CrBr3, sheet, +1.5% biaxial strain in its plane
functional: PBE
largest single-site spin moment (m_max): 2.787 μB
strain energy: 1.972 meV atom⁻¹
mean in-plane 2D stress (positive = tensile): 0.566 N/m

tetragonal SiS2 [No. 122]
functional: GW (G₀W₀@PBE)
calculated lowest direct band-gap energy E_dir: 4.334 eV

rhombohedral B2CS [No. 160], at p = 4.5 GPa
functional: PBEsol
volume: 8.7 Å^3/atom

trigonal Ga3AlIn2N6 [No. 157], ε_[1-100] = -3%, uniaxial
functional: GFN1-xTB (tight binding)
volume: 13.9 Å^3/atom